First-principles data

| Formula | Space group | System | Theory | Workfunction [eV] |
|---|---|---|---|---|
| AuDyPt(001) | Pnma, #62 | - | r²SCAN | 4.51 |
| B₅Mn₂(101̄1) | P6₃/mmc, #194 | without spin polarization | r²SCAN | 4.91 |